{"compound": "orthorhombic Mo₂AsP", "space_group": "Pmn2₁, No. 31", "method": "AM05", "E_form [eV per atom]": -0.48}
{"compound": "trigonal TiAs₂O₆ClF", "space_group": "P3, No. 143", "method": "SevenNet-l3i5+D3(BJ) (machine-learned potential)", "bulk modulus K [GPa]": 16}
{"compound": "tetragonal CsRb₄AgO₂Te", "space_group": "P4/mmm, No. 123", "method": "r2SCAN", "ρ_calc [g/cc]": 3.882, "average nearest-neighbor distance ⟨dNN⟩ [Å]": 2.690, "length of lattice vector a [Å]": 5.681, "cell length c [Å]": 9.838, "average distance from Cs to its 2 nearest neighbors [Å]": 2.910, "average distance from Rb to its 2 nearest neighbors [Å]": 2.860}
{"compound": "orthorhombic TiNbCo₄Al₂", "space_group": "Pmm2, No. 25", "method": "r2SCAN", "length of lattice vector a [Å]": 3.661, "lattice parameter b [Å]": 3.860, "cell length c [Å]": 7.187, "ρ_calc [g/cc]": 7.039, "average nearest-neighbor distance ⟨dNN⟩ [Å]": 2.482}